DFT results

[DD-PBE0 on HSE06 geometries] ordered Hf0.5Zr0.5O2 (space group Pc), W_Hf center, polar orthorhombic phase, Hf and Zr in alternate (001) planes, charge -2, spin 1, about C1 symmetry, nucleus: Zr with 7 O at 2.04 to 2.27 Å, 3.42 Å from the atom with the most spin (remark: not checked against measurements; this charge is never the stable one): quadrupole coupling eQVzz/h of ⁹¹Zr = 19.0 MHz